DFT results

the transition state of the gas-phase ligand exchange Ti(N(CH3)2)4 + SiH2Cl2 → TiH(N(CH3)2)3 + SiHCl2N(CH3)2, singlet path, step 2 of 2
functional: ωB97X-D3(BJ)
Ti–N separation for the bond that undergoes scission in the reaction: 2.60 Å
titanium-nitrogen bond order from Mayer analysis for the bond that the reaction breaks: 0.15
Si–H separation for the bond that undergoes scission in the reaction: 3.14 Å
silicon-hydrogen bond order from Mayer analysis for the bond that the reaction breaks: 0.00
r_Ti–H (bond formed during the reaction): 1.72 Å
Ti-H MBO (bond formed on reaction): 0.96